Simulation summary

* Ti2AlN MAX phase, uniaxial strain ε = -1% along [1-100]: HSE06 V/N 13 Å³ per atom
* In2Ga2STe3 (P3m1, no. 156): PET-OMAD-S+D3(BJ) (machine-learned potential) V/N 28 Å³ per atom